First-principles data

## (001)-oriented polar orthorhombic Hf0.5Zr0.5O2 (space group Pca2_1) between short-circuited (110)-oriented tungsten electrodes, 8 cation planes thick, ordered alloy, bcc W strained to fit the film, abrupt single-domain model, polarization counted from cubic fluorite, with 1/2 O removed and 1/2 N added for each outermost cation at its top interface, polarized away from the top interface, at the interface that the polarization points away from
r2SCAN+rVV10 results
remark: not checked against measurements
2D density of Hf(film)···W(electrode) close contacts: 15.1 per nm²
d_min(Hf_film–W_electrode): 2.90 Å
mean interfacial bond length between film Hf and electrode W: 3.57 Å
2D density of Zr(film)···W(electrode) close contacts: 12.6 per nm²
d_min(Zr_film–W_electrode): 3.10 Å
mean interfacial bond length between film Zr and electrode W: 3.36 Å